Simulation summary

We ran LDA on intermetallic Ti4MnAu3 in P4/mmm, no. 123 and found that its density of states N(E) averaged over approximately EF ± 0.2 eV is 0.935 states/eV per atom and its highest spin magnetic moment among all atomic sites is 0.000 Bohr magnetons. When Ti4S5Se2Te in P3m1 (on the lattice of Mo4S5Se2Te) is calculated with r2SCAN+D3(BJ), the net magnetization is 0.06 μB/atom. We ran HSE on the gadolinium silver sulfide GdAgS2 in I4_1md, no. 109 and found that its theoretical bandgap energy is 1.91 eV. We ran r²SCAN on TiRh4ZnCdAl in P4mm, no. 99 ([001] axis strained by +3%, remaining dimensions unchanged) and found that its average distance from each atom to its closest neighbor is 2.657 Å, its minimum distance from Ti to its nearest neighbors is 2.642 Å and its first-shell Ti bond distance (max.) is 3.305 Å. When intermetallic UIrSn2 in Immm, no. 71 is calculated with PET-OMat-S (machine-learned potential), the formation energy is -0.18 eV atom⁻¹. We ran PET-OMat-S (machine-learned potential) on FeNi5 in P4/mmm (+2% biaxial strain in the (001) plane) and found that its elastic strain energy is 5.689 meV atom⁻¹ and its ⟨σ∥⟩ (tension positive) is 3.964 GPa. When the molybdenum cobalt boride MoCo3B2 in P6/mmm, no. 191 (in the NbCo3B2 lattice) is calculated with PBEsol+SOC (remark: doubtful), the net magnetization is 0.00 μB/atom. When Ag2CdGeS3Te in Cm, no. 8 is calculated with GW (G₀W₀@HSE06), the theoretical Eg^dir is 1.440 eV. When BaAs2H8 in C2/m, no. 12 is calculated with HSE06+D3 (remark: doubtful: it relaxed to a cell whose proportions differ from the given one's by over 8%), the theoretical Eg^dir is 2.981 eV. We ran MACE-MPA-0 (machine-learned potential) on FeSi-type cobalt monosilicide (biaxially strained by -3% in the (110) plane) and found that its cell volume per atom is 10.4 Å³/atom. We ran r2SCAN+SOC on the tungsten palladium selenide WPd2Se6 in C2/m, no. 12 and found that its theoretical bandgap energy is 0.00 eV. We ran r²SCAN on C6H8N8S8 in C2/m, no. 12 (under 3 GPa) and found that its density of states N(E) averaged over approximately EF ± 0.4 eV is 0.117 states/eV per atom.